Calculated properties

crystal & symmetry & system & theory & calculated smallest direct gap [eV] & energy relative to the unstrained cell [meV/atom] & mean in-plane stress, positive in tension [GPa] \\
\hline
vanadium sulfide V2S5 & #11 & +0.5% biaxial strain parallel to (001) & HSE06+D3(BJ) & 0.537 & 0.382 & 0.645 \\